| crystal | symmetry | case | theory | remark | result |
|---|---|---|---|---|---|
| BaTiP2 | P4/nmm | - | DFT (LDA) | - | D(E) averaged from about 0.4 eV below to about 0.4 eV above EF 0.178 states/eV per atom |
| YAlGe2O7 | C2 | neutral vacant germanium site (Va_Ge), periodic cell with 33 atoms | DFT-r2SCAN | - | net μ_spin per cell 4 μ_B; highest spin moment of any atom 1.317 μ_B |
| Sr3SiN3 | R-3 | - | MACE-MPA-0 (machine-learned potential) | - | bulk modulus B0 58 GPa |
| TiNbMo4 (010) surface | Cmmm | film 14.3 angstroms in thickness | PET-OMat-S (machine-learned potential) | - | γ_surf 3.59 J/m2 |
| SrMoN3 | P1 | molybdenum-site vanadium (site 1 of 2), 1 out of 6 | DFT-r2SCAN | - | net μ_spin per cell 1 μ_B; highest spin moment of any atom 0.227 μ_B |
| trirutile nickel tantalate (001) surface | - | film 18.0 angstroms in thickness | DFT-r2SCAN | - | CBM depth below vacuum 5.23 eV |
| SrMnBi2 | C2 | neutral vacant manganese site (Va_Mn) (site 1 of 2), periodic cell with 32 atoms | HISS | doubtful | net μ_spin per cell 5 μ_B |
| MgCd2S3 | Cmc21 | - | HSEsol+SOC | - | calculated band gap 2.76 eV |
| SrGa5 | P6/mmm | - | vdW-DF2 | doubtful: it includes the strain energy of another functional's geometry | ΔHf -0.13 eV/atom |
| AgGaP2SeS5 | P1 | - | rev-vdW-DF2 | - | median optical transition energy 4.774 eV; enthalpy of mixing ΔH_mix from the C2 end members AgGaP2S6 and AgGaP2Se6 1.030 meV per atom |
| Ta4Pt5Ge5 | P1 | Sn substituting for Ge (9-fold site), 1 in 10 | DFT-r2SCAN | - | lattice parameter a 6.065 Å; b-axis length 7.363 Å; c lattice constant 7.341 Å; average distance from the dopant site to its 9 nearest neighbors 2.910 Å; atomic volume change ΔΩ/Ω0 1.149 % |
| ScInGa2O6 | Cm | oxygen-site nitrogen (N_O) (next to 3 Ga), 1 out of 18 | DFT-PBEsol | - | net μ_spin per cell 1 μ_B; highest spin moment of any atom 0.680 μ_B |
| Cd3HgS3Se (010) surface | Cm | film 8.4 angstroms in thickness | DFT-PBEsol | - | CBM depth below vacuum 4.42 eV |
| RaI3Br | P1 | - | DFT-r2SCAN | - | mass density 5.024 g/cc; average nearest-neighbor distance ⟨dNN⟩ 3.077 Å; lattice parameter a 6.072 Å; b-axis length 8.506 Å; c lattice constant 9.498 Å; average distance between each I atom and its closest neighbour 2.983 Å |
| LaNi2Si2 | P4/nmm | - | DFT-PBEsol | - | volume 15.7 Å³ per atom |
| PdNiZnIn (110) surface | F-43m | film 8.7 angstroms in thickness | vdW-DF-cx | - | D(E) averaged from about 0.2 eV below to about 0.2 eV above EF 0.508 states/eV per atom |
| LuAuAl | P31m | aluminum-site indium (In_Al), 1 out of 9 | DFT-PBEsol | - | D(E) averaged from about 0.4 eV below to about 0.4 eV above EF 0.473 states/eV per atom |
| FeIrB | Fdd2 | - | DFT-r2SCAN | - | lattice parameter a 8.594 Å; b-axis length 9.989 Å; c lattice constant 6.525 Å; mass density 12.28 g/cc; average nearest-neighbor distance ⟨dNN⟩ 2.117 Å; minimum nearest-neighbour distance 2.080 Å |
| MgY2Cd4 | C2/m | - | DFT-PBEsol | - | polycrystalline shear wave velocity 1.877 km/s; Debye temperature (elastic) 219.2 K |
| Y2Pt2In3 (001) surface | C2/m | film 13.6 angstroms in thickness | HISS | doubtful: it includes the strain energy of another functional's geometry | γ_surf 1.19 J/m2 |
| HfAgGe2 | P4/nmm | - | DFT-PBEsol | - | ΔHf -0.37 eV/atom |
| BaPb3Ca4Te8 | I4/mmm | - | DFT-HSE06 | - | mass density 5.772 g/cc; average nearest-neighbor distance ⟨dNN⟩ 3.236 Å; lattice parameter a 9.241 Å; c lattice constant 13.07 Å; mean Ba–neighbor distance (6 nearest neighbors) 3.350 Å; mean Pb–neighbor distance (6 nearest neighbors) 3.240 Å |
| Ti6CuGa2 | P-62m | - | vdW-DF3-opt2 | - | D(E) averaged from about 0.2 eV below to about 0.2 eV above EF 1.152 states/eV per atom |
| Rh3Al | P4/mbm | - | v2-sregTM | - | D(E) averaged from about 0.4 eV below to about 0.4 eV above EF 0.837 states/eV per atom |